First-principles data

- ζ-Fe2N-type dimolybdenum carbide (101)/cerium(111) interface: r²SCAN+rVV10 (remark: this method failed its lab check) interfacial work of separation 3.55 J/m2, work of adhesion (capped at twice the metal surface energy) 2.87 J/m2, equilibrium wetting angle θeq 0 deg